Calculated properties

## CaRhAs2 in P4/nmm
r2SCAN results
ħω_p: 5.16 eV
Fermi velocity v_F (rms): 6.59 ×10⁵ m/s
ρλ: 15.2 ×10⁻¹⁶ Ω m²
ω_p,min: 1.35 eV
largest intraband plasma frequency: 6.24 eV
resistivity–mean free path product along the best axis: 10.6 ×10⁻¹⁶ Ω m²

## KSrPuO4 in Cm
r2SCAN results
valence-band effective DOS at 300 K: 2.5e+20 per cm³
E(VB) − E(VB−1) in the spin channel of the valence-band maximum: 0.26 eV
energy separation between the spin-up and spin-down valence-band maxima: 0.20 eV

## tetragonal MgNi4P3 in P4/mmm
r2SCAN results
P–P nearest-neighbor distance: 2.18 angstrom
shortest Ni–P distance: 2.20 angstrom
shortest Mg–P distance: 2.89 angstrom

## tetragonal Ca2Cu4SnSb3 in P-4m2
r2SCAN results
density of states at the Fermi level: 0.30 per eV per atom

## orthorhombic Ba(OH)Br (barium hydroxide bromide) in Pnma
GW (G0W0@r2SCAN) results
calculated minimum direct band gap: 7.03 eV
quasi-particle pole strength at the valence band top: 0.79
Z(CBM): 0.86
calculated SOC-corrected band gap: 6.95 eV
calculated minimum direct band gap with spin-orbit coupling: 6.95 eV

## 6H-perovskite Ba3BiIr2O9
r2SCAN results
elastic tensor component C44: 38.5 GPa
elastic tensor component C55: 46.8 GPa
elastic tensor component C66: 44.8 GPa
elastic tensor component C15: 6.3 GPa
elastic tensor component C25: -3.7 GPa
elastic tensor component C35: -7.5 GPa

## monoclinic Zn(N3)2 (zinc diazide) in P21/c
HSE06 results
calculated band-gap energy: 4.91 eV

## orthorhombic CaGdCuSeS2 in Cmcm
r2SCAN results
E(VB) − E(VB−1) in the spin channel of the valence-band maximum: 0.00 eV